Computed values

Within DFT (r2SCAN), L12 MnPt3 (space group Pm-3m) (+2% biaxial strain in the (111) plane) is found to have a lowest zone-center optical phonon frequency (negative if imaginary) of 107.5 1/cm.

Within SevenNet-l3i5 (machine-learned potential), GaGeNaO4 (space group I-4) is found to have a lowest zone-center optical phonon frequency (negative if imaginary) of 123.6 1/cm.

Na4H2O2BrCl (space group Pm) was studied in DFT (r2SCAN), where its lowest zone-center optical phonon frequency (negative if imaginary) equals 64.95 1/cm, its average high-frequency dielectric constant equals 2.450 and its mean long-wavelength refractive index equals 1.565.

Al2AsBi (space group I-42d) was studied in DFT-PBEsol, where its lowest zone-center optical phonon frequency (negative if imaginary) equals 52.49 1/cm, its average lattice thermal conductivity at 300 K equals 13.90 W m-1 K-1, its in-plane (⊥ c) lattice thermal conductivity at 300 K equals 14.57 W m-1 K-1, its κL along the c axis at 300 K equals 12.57 W m-1 K-1 and its isotropic average of the lattice thermal conductivity tensor at 300 K in the absence of isotopic disorder equals 13.90 W m-1 K-1.